| formula | space group | case | functional | remark | result |
|---|---|---|---|---|---|
| HfZrO₄ (HZO) | Pc | F_O, at an O site coordinated by 1 Hf and 2 Zr (mean distance 2.11 Å), magnetic moment 1 μB in charge state 0 and 0 μB in charge state -1 | r²SCAN | one charge would lose its carrier to a band; such values missed their lab check | E_rel (q = 0, from the q = -1 geometry) 1.18 eV; Huang–Rhys factor in charge state 0, starting from the geometry of charge state -1 44; ħΩ (charge 0, 0/-1 configuration coordinate) 22 meV; ħΩ (charge -1, 0/-1 configuration coordinate) 24 meV |
| beryllium- and germanium-codoped wurtzite GaN, with 4.17% and 4.17% of cation sites occupied, respectively | - | fully relaxed, single Ga₄₄Be₂Ge₂N₄₈ SQS | HSE | not checked against measurements | ε11^S (static, ⊥ c) 9.36; κ33 (static, fixed strain) 10.38 |